Computed values

delafossite copper indium oxide, external pressure of 6 GPa
functional: LDA
theoretical band gap: 0.6 eV

trigonal Ca1 Mg2 Sb2 (space group P3̄m1), external pressure of 3 GPa
functional: GW (G₀W₀@PBE)
theoretical band gap: 1.3 eV

calcite (calcium carbonate), +1.6% (0001) biaxial strain
functional: PBEsol
theoretical band gap: 5.0 eV

tetragonal Al1 Ga1 N2 (space group P4/mmm), uniaxially strained by -1.5% along [110]
functional: PBE0@PBE
theoretical band gap: 3.1 eV

cubic lithium zinc phosphide (space group F4̄3m), external pressure of 4 GPa
functional: GW (G₀W₀@PBE)
theoretical band gap: 1.8 eV
expt.: LiZnP (F-43m) at ambient pressure: band gap 2.04 eV (direct)

SnSi3 (space group P3m1), -2.4% biaxial strain in the (0001) plane
functional: WC
theoretical band gap: 0.0 eV

rhombohedral As2 B1 Ga1 (space group R3m), uniaxial [0001] strain of +3%, laterally clamped
functional: LDA
remark: doubtful: the gap is so narrow that the bands may be crossed or inverted
theoretical band gap: 0.1 eV

hexagonal InGaO₃, external pressure of 6 GPa
functional: GW (G₀W₀@PBE)
theoretical band gap: 3.2 eV
expt.: InGaO3 (β-Ga2O3 type, C2/m) at ambient pressure: band gap 3.3 eV (approximate)

K2NiF4-type dibarium stannate
functional: PBE0@PBE
theoretical band gap: 5.1 eV

half-Heusler titanium cobalt antimonide, +2.4% (001) biaxial strain
functional: LDA
theoretical band gap: 1.0 eV

ZnTe (space group F-43m), at 2 GPa
functional: PBE
theoretical band gap: 1.6 eV
expt.: ZnTe (F-43m) at ambient pressure: band gap 2.26 eV (298 K)

tetragonal Al3 P2 Sb1 (space group I4̄m2), in the Ga₃P₂Sb lattice
functional: PW91+SOC
theoretical band gap: 0.8 eV

trigonal Al3 Cu1 Pt1 (space group P3m1), in the CoCuAl₃ lattice
functional: PBE
theoretical band gap: 0.0 eV

antifluorite dirubidium sulfide, external pressure of 6 GPa
functional: HSE06
theoretical band gap: 3.5 eV

zinc-blende indium monophosphide (space group F4̄3m), +1% (110) biaxial strain
functional: PBE0@PBE
theoretical band gap: 1.8 eV
expt.: InP (F-43m): band gap 1.3 eV (p-type)

tetragonal Al1 N2 Sc1 (space group P4̄m2), -0.75% (100) biaxial strain
functional: PBEsol
theoretical band gap: 2.0 eV